Q: What does SOGGA give for Cu2SiGeO6 [Pmm2] (remark: doubtful: it includes the strain energy of another functional's geometry)?
A: The energy of mixing from CuSiO3 and CuGeO3 in the Pmma structure is 19.73 meV/atom.